Calculated properties

* Si₀.₅Ge₀.₅(100) with each dimer bearing OH at its Si end and H at its Ge end, on alternating sides from dimer to dimer along the row, band of the antisymmetric C-H stretch of CH3 bonded to Si (6 modes per cell) at the reacting site after the step O-H* + SiMe3(NMe2) → O-SiMe3* + HNMe2, 1.2 nm² cell: rev-vdW-DF2 (remark: not checked against measurements; one random arrangement of the alloy; the product may have lower forms) out-of-plane IR intensity per cell 11 km/mol
* bare (111)-oriented Ir, band of the antisymmetric deformation of CH3 bonded to Si (mixed with the antisymmetric deformation of CH3 bonded to N; umbrella of CH3 bonded to N; 5 modes per cell) at the reacting site after the step SiMe3* → SiMe2* + Me* (earlier: SiMe3(NMe2) dissociates at its bond to NMe2), 1.0 nm² cell: GGA-PBEsol (remark: not checked against measurements; the product may have lower forms) out-of-plane IR intensity per cell 0.9 km/mol